formula & system & functional & remark & binding energy Eb of the hafnium 4f7/2 level with respect to the vacuum level of the surface without adsorbates (calibrated to one measured line) [eV] \\
\hline
bare monoclinic HfO2(001) & surface Hf atom (bonded to 6 O, and to Cl of the adsorbate; 1.1 Å below the adsorbate-free surface's top heavy atom) beside intact adsorbed BCl3, coverage 0.95 per nm² & PBEsol ΔSCF on r2SCAN+rVV10 geometries & its lab check passed, but had no case like this; the surface is metastable, as it has a lower form; its calibration, in a metal, may not carry over; at best metastable, as a reacted form is lower; a bond of the surface opens; less sure for a transition metal in a compound & 21.51 \\